Calculated properties

According to GGA-PBE, TlIn (R-3m, rhombohedral) has a unit-cell edge length a of 3.476 Å and a c of 16.91 Å.
At the HSE level, Sn2Ge3SiN8 (Pm) shows a calculated band gap E_g of 2.54 eV.